DFT results

aqueous-phase transformation of octahedral [ZnI(H2O)5]⁺ (S = 0) into trigonal bipyramidal [ZnI(H2O)4]⁺ (S = 0), reaction balanced with liquid water
functional: r²SCAN-D4/SMD//B3LYP-D4 with no outer waters
remark: not checked against measurements
standard Gibbs energy change at 25 °C: -0.2 kJ/mol

H-terminated Si(001)-(2×1) except at the reaction site, reaction Si2H6(g) → SiH3* + SiH3* (dissociative adsorption; SiH3 goes to the Sb atom and SiH3 to the Si atom) at the two atoms of one dimer (bare Si and bare Sb), 2.36 nm² simulation cell
functional: r²SCAN+rVV10
remark: not checked against measurements; other bonds change too; the surface rearranged as it relaxed
overall reaction energy, from the separated reactants to the product: -0.39 eV

PtAl2 in Fm-3m, Al on Pt's site
functional: PBEsol + defect scattering theory
remark: not checked against measurements; spin-orbit coupling would change it
residual resistivity increase per at.% of defects, dilute limit: 3.87 μΩ cm per at.%

CH3C(O)CC(CH3)O_ads → CH3C(C)O_ads + CH3CO_ads step on the Ru/Si-terminated surface of CsCl-type RuSi(110)
functional: harmonic transition-state theory on RPBE//rev-vdW-DF2
log10 of the forward rate constant in s⁻¹ at 200 °C: -3.8
log10 of the forward rate constant in s⁻¹ at 300 °C: -1.0
log10 of the forward rate constant in s⁻¹ at 400 °C: 0.9
log10 of the reverse rate constant in s⁻¹ at 300 °C, per site at unit coverages: 5.1

isolated V⁰–La⁰ atom pair, lowest state found, referenced to the free atoms
functional: scalar-relativistic LDA
remark: not checked against measurements
energy relative to the separated atoms at R = 1.3 Å: 34.02 eV
energy relative to the separated atoms at R = 1.4 Å: 19.47 eV
energy relative to the separated atoms at R = 1.5 Å: 10.08 eV
energy relative to the separated atoms at R = 1.6 Å: 4.054 eV
energy relative to the separated atoms at R = 1.8 Å: -1.883 eV
energy relative to the separated atoms at R = 2 Å: -3.548 eV

a free-standing (010) film of 6 cation layers cut from polar orthorhombic (Pca21) ZrO2, polar axis c, with 1 HCl taken up on each face per 27 Å² cell
functional: r²SCAN on r²SCAN+rVV10 geometries
remark: not checked against measurements
surface formation energy (mean of both faces, relative to the crystal and free HCl at 0 K): 0.7 J m-2
formation energy relative to monoclinic P21/c bulk and gas-phase HCl at 0 K: 237.0 meV per cation
parent-crystal ΔE vs. bulk monoclinic (P21/c): 50.0 meV per cation
adsorption energy per HCl relative to the bare film (negative if favorable): -1.995 eV

Ga-Zn-O in the amorphous phase (Ga:Zn at. ratio 1:5), O atom (bonded to 4 Zn; 3.23 Å from the defect) at an O vacancy (charge +2; the missing O was bonded to 1 Ga and 3 Zn; nearest metals Zn at 2.3 Å, Zn at 2.4 Å, Ga at 2.7 Å, Zn at 2.7 Å and Zn at 3.2 Å)
functional: HSE06 on r²SCAN geometries
remark: such values missed their lab check; a learned potential made the glass
¹⁷O quadrupole coupling C_Q (eQV_zz/h): 2.35 MHz

gas-phase dissociative ionization e⁻ + SnEt2Cl2 → SnEt2Cl + Cl⁺ + 2 e⁻
functional: r²SCAN-D4//ωB97X-D3(BJ)
remark: not checked against measurements
E_th (thermochemical, 0 K): 17.03 eV